Computed values

hydroxyl-terminated hexagonal La2O3(0001) with a surface OH density of 10.0 nm⁻², reaction O-H* + O-AlCl2* → (O)2AlCl* + HCl (later ligand exchange; following O-H* + AlCl3 → O-AlCl2* + HCl; the grafted Al is bonded to one O and one OH of the surface), 1.20 nm² cell | r²SCAN+rVV10 (remark: this method missed its lab check on barriers; the products lie above the transition state; the saddle covers only part of the step) | effective energy barrier including the desorption step (largest climb from any state to any later state) 2.22 eV
an As vacancy near the interface of HfO2 on GaAs(110), 3.1 Å into the GaAs from interface 1, the upper (110) face of GaAs against HfO2, at a site bonded to 4 Ga | r²SCAN (remark: one site in one model; the defect moves or rebonds away from this site; the same calculation in HSE06 missed its lab check) | ε(+1/-1) − E_VBM, GaAs 0.35 eV